Calculated properties

Task: estimate the r2SCAN+D3(BJ) result for Pt₅S₈Se₂ in P-3m1, No. 164.
Answer: mean electron effective mass 0.28 m_e

Task: estimate the r2SCAN meta-GGA result for K2BaPtO4 in I-4m2 (+1% biaxial strain in the (001) plane).
Answer: strain normal to the (001) plane -0.680 %

Task: estimate the HSE06 hybrid DFT result for AgCuZnSnSe₄ in C2, No. 5 (ordered C2 structure).
Answer: density 5.573 g/cm³, mean distance to the nearest neighbour 2.493 Å, lattice constant a 8.334 Å, lattice constant b 11.46 Å, lattice constant c 13.23 Å and β of the conventional cell 108.4 °

Q: What does GW (G0W0 from r2SCAN) give for Ga₅As₂Sb₃ in I-4m2, No. 119?
A: The theoretical smallest direct gap is 0.958 eV.